Computed values

Crystal, Symmetry, Method, Volume [Å³ per atom]
Fe5Al3, "Pmmm, No. 47", r²SCAN, 12.5
MgCdPtO4, P1, HSEsol, 11.8
ordered MgSe0.75S0.25, "I-42m, No. 121", r2SCAN+rVV10, 25.1
Bi2Mn4O17, "P-1, No. 2", r2SCAN+rVV10, 14.5
WRe2Rh3, P2/c, r²SCAN, 14.2
Lu2Hf2ZrC2N3, "I4/mmm, No. 139", r²SCAN, 12.7
ScWC2, "P6_3/mmc, No. 194", r²SCAN, 11.1
YPa3N4, P4/nmm, r²SCAN, 15.0
Ir6InSn2B3, "Pmma, No. 51", r²SCAN, 14.2
NbRh5Se, "P4/mmm, No. 123", r²SCAN, 15.1
NaTbMgZr2B5, "P-3, No. 147", r2SCAN+rVV10, 15.9
Nb12N13, "C2/m, No. 12", r²SCAN, 10.9